{"compound": "trigonal KCrOsO₆", "space_group": "P312", "system": "(112̄0) surface, film thickness 5.1 Å", "method": "DFT-PBEsol", "remark": "not the ground state", "surface energy [J/m2]": -0.05}
{"compound": "anticotunnite Li₂O", "system": "(001) surface, film thickness 14.6 Å", "method": "PET-OMAD-S (machine-learned potential)", "surface energy [J/m2]": 0.64}
{"compound": "monoclinic InAlTe₃", "space_group": "Cc", "system": "(010) surface, film thickness 6.4 Å", "method": "N12-SX", "remark": "doubtful: it includes the strain energy of another functional's geometry", "surface energy [J/m2]": 0.30}
{"compound": "FeRh2Co", "space_group": "I-4m2", "system": "(100) surface, 5.5 Å film", "method": "DFT-r2SCAN", "remark": "doubtful: it includes the strain energy of another functional's geometry", "surface energy [J/m2]": 2.27}
{"compound": "tetragonal TbTiSi", "space_group": "P4/nmm", "system": "(100) surface, film thickness 4.0 Å", "method": "MACE-MPA-0 (machine-learned potential)", "surface energy [J/m2]": 1.36}
{"compound": "cubic TlAt", "space_group": "Fm3̄m", "system": "(001) surface, film thickness 3.5 Å", "method": "r2SCAN+rVV10+SOC", "surface energy [J/m2]": 0.20}
{"compound": "monoclinic In₄GaPSb₄", "space_group": "Cm", "system": "(010) surface, film thickness 8.9 Å", "method": "r2SCAN+D3(BJ)", "surface energy [J/m2]": 0.58}
{"compound": "hexagonal KZnP", "space_group": "P6₃/mmc", "system": "(112̄0) surface, film thickness 8.1 Å", "method": "GAM", "remark": "doubtful: it includes the strain energy of another functional's geometry", "surface energy [J/m2]": 0.42}